Calculated properties

DFT (r2SCAN) gives GeC<sub>3</sub> (No. 115) (remark: doubtful: the cell and its end members may not have kept one structure) an energy of mixing from C and Ge in the Fd-3m structure of 825.9 meV/atom.